With DD-r²SCANH with spin-orbit coupling, we obtain for hexagonal O6Rb4Sr in P-6, no. 174 a DD-r2SCANH minimum direct gap minus fundamental gap of 0.11 eV.

Calculations on monoclinic strontium actinium copper hydride (SrAcCuH6) in Cm, no. 8 with DD-r²SCANH with spin-orbit coupling yield a DD-r2SCANH minimum direct gap minus fundamental gap of 0.26 eV.

Calculations on NaSbSe2 in C2/c with DD-r²SCANH with spin-orbit coupling yield a DD-r2SCANH minimum direct gap minus fundamental gap of 0.02 eV.

Calculations on Na3SbO4 in P2/c with DD-r²SCANH with spin-orbit coupling yield a DD-r2SCANH minimum direct gap minus fundamental gap of 0.03 eV.

Calculations on orthorhombic lanthanum iodide (LaI3) in Cmcm, no. 63 with DD-r²SCANH with spin-orbit coupling yield a DD-r2SCANH minimum direct gap minus fundamental gap of 0.32 eV.

Calculations on tetragonal Li4O8Si3 in I-4, no. 82 with DD-r²SCANH yield a DD-r2SCANH minimum direct gap minus fundamental gap of 0.38 eV.

Calculations on orthorhombic AsF3Li6 in Cmcm, no. 63 with DD-r²SCANH with spin-orbit coupling yield a DD-r2SCANH minimum direct gap minus fundamental gap of 0.14 eV.

Calculations on monoclinic thallium copper niobium sulfide (Tl3Cu3Nb2S8) in C2, no. 5 with DD-r²SCANH with spin-orbit coupling yield a DD-r2SCANH minimum direct gap minus fundamental gap of 0.35 eV.

With DD-r²SCANH with spin-orbit coupling, we obtain for CsLuOF2 in P4/mmm a DD-r2SCANH minimum direct gap minus fundamental gap of 0.00 eV.

With DD-r²SCANH, we obtain for rhombohedral lithium hexafluorophosphate (LiPF6) in R-3, no. 148 a DD-r2SCANH minimum direct gap minus fundamental gap of 0.00 eV.

With DD-r²SCANH with spin-orbit coupling, we obtain for tetragonal rubidium sodium telluride (RbNaTe) in P4/nmm, no. 129 a DD-r2SCANH minimum direct gap minus fundamental gap of 0.03 eV.

Calculations on antifluorite potassium hexabromoplatinate with DD-r²SCANH with spin-orbit coupling yield a DD-r2SCANH minimum direct gap minus fundamental gap of 0.11 eV.

Calculations on trigonal barium hafnium niobium oxide (Ba8Hf3Nb4O24) in P-3m1, no. 164 with DD-r²SCANH with spin-orbit coupling yield a DD-r2SCANH minimum direct gap minus fundamental gap of 0.00 eV.

Calculations on cubic BaF2 in Fm-3m with DD-r²SCANH with spin-orbit coupling yield a DD-r2SCANH minimum direct gap minus fundamental gap of 0.10 eV.

With DD-r²SCANH, we obtain for monoclinic lithium metaphosphate (LiPO3) in Cc, no. 9 a DD-r2SCANH minimum direct gap minus fundamental gap of 0.02 eV.

With DD-r²SCANH with spin-orbit coupling, we obtain for cubic potassium hexafluorotantalate (KTaF6) in Fm-3m, no. 225 a DD-r2SCANH minimum direct gap minus fundamental gap of 0.00 eV.